DFT results

Within PBEsol (partly with r²SCAN force constants) + T-matrix, chromium at the carbon position in 4H-silicon carbide (4H polytype, quasi-cubic (k) C site, charge +1, 3 unpaired electrons, Cr relaxed off the site, like an interstitial beside a vacancy) (remark: not checked against measurements; the defect's scattering is probably a little low; a weak resonance can come from the cell's size; leaves out scattering by the defect's spin or reorientation; from a small supercell, whose images affect the defect strongly) is found to have a frequency of resonant phonon scattering of 3.6 THz.
Phosphorus at an interstitial site in wurtzite aluminum nitride (space group P6_3mc) (charge -1) was studied in r²SCAN + T-matrix (remark: not checked against measurements; the defect's scattering is probably a little low; a weak resonance can come from the cell's size), where its frequency of resonant phonon scattering equals 2.7 THz.
Within PBEsol (partly with r²SCAN force constants) + T-matrix, a lead substitutional in germanium-I (neutral) (remark: not checked against measurements; the host's gap nearly or wholly closes in this functional) is found to have a frequency of resonant phonon scattering of 1.4 THz.
Within HSE06 (partly with r²SCAN force constants) + T-matrix, Cu on Al's site in zinc-blende AlAs (space group F-43m) (charge -2) (remark: not checked against measurements; the defect's scattering is probably a little low; a weak resonance can come from the cell's size) is found to have a frequency of resonant phonon scattering of 2.1 THz.
Within r²SCAN + T-matrix, Sn on Ge's site in zinc-blende GeSi (space group F-43m) (ordered model, neutral) (remark: not checked against measurements; the real, disordered material conducts heat much less well) is found to have a frequency of resonant phonon scattering of 2.4 THz.
Fluorine at the nitrogen position in BN (boron nitride) (space group F-43m) (neutral) was studied in HSE06 (partly with r²SCAN force constants) + T-matrix (remark: not checked against measurements; from a small supercell, whose images affect the defect strongly; rough, as a distortion around the defect is nearly unstable), where its frequency of resonant phonon scattering equals 4.8 THz.
Within r²SCAN + T-matrix, an iron substitutional in C (carbon) (space group Fd-3m) (neutral) (remark: not checked against measurements) is found to have a frequency of resonant phonon scattering of 8.7 THz.
Within HSE06 (partly with r²SCAN force constants) + T-matrix, vanadium at the indium position in zinc-blende indium phosphide (neutral, 2 unpaired electrons) (remark: not checked against measurements; leaves out scattering by the defect's spin or reorientation) is found to have a frequency of resonant phonon scattering of 3.0 THz.
Within HSE06 (partly with r²SCAN force constants) + T-matrix, nitrogen at an interstitial site in zinc-blende gallium arsenide (charge -1) (remark: not checked against measurements; the defect's scattering is probably a little low; a weak resonance can come from the cell's size; from a small supercell, whose images affect the defect strongly; rough, as an atom is too loosely held to be harmonic) is found to have a frequency of resonant phonon scattering of 1.4 THz.
Within r²SCAN + T-matrix, calcium at the aluminum position in alpha-alumina (charge -1) (remark: not checked against measurements; the defect's scattering is probably a little low; a weak resonance can come from the cell's size) is found to have a frequency of resonant phonon scattering of 5.1 THz.
Tin at the boron position in c-boron phosphide (charge +1) was studied in PBEsol (partly with r²SCAN force constants) + T-matrix (remark: not checked against measurements; from a small supercell, whose images affect the defect strongly), where its frequency of resonant phonon scattering equals 3.4 THz.
A lead substitutional in silicon-I (neutral) was studied in HSE06 (partly with r²SCAN force constants) + T-matrix (remark: not checked against measurements), where its frequency of resonant phonon scattering equals 2.0 THz.
Indium at the magnesium position in rock-salt magnesium oxide (charge +1) was studied in PBEsol (partly with r²SCAN force constants) + T-matrix (remark: not checked against measurements; the defect's scattering is probably a little low; a weak resonance can come from the cell's size), where its frequency of resonant phonon scattering equals 4.6 THz.
Within PBEsol (partly with r²SCAN force constants) + T-matrix, fluorine at the nitrogen position in wurtzite gallium nitride (space group P6_3mc) (neutral, F relaxed off the site, like an interstitial beside a vacancy) (remark: not checked against measurements) is found to have a frequency of resonant phonon scattering of 2.1 THz.